First-principles data

[HISS] C dangling bond (backed by three Si, a C adatom over a second-layer C) with added H near the interface of SiO2 on the polar faces of 4H-SiC, in a-SiO2 0.4 Å from interface 1, the Si-face 4H-SiC(0001)/a-SiO2 interface (remark: one site in one model; a lower structure may be missing; the same calculation in HSE06 missed its lab check): energy required to remove the H atom to a free neutral atom at fixed defect charge +1 = 1.92 eV, energy required to remove the H atom to a free neutral atom at fixed defect charge 0 = 4.68 eV, E_b vs. free H atom (E_F = E_v + E_g/2 in 4H-SiC, > 0 if bound) = 3.68 eV, binding energy relative to an isolated H atom with the Fermi level at the conduction band minimum of 4H-SiC (positive = bound) = 4.68 eV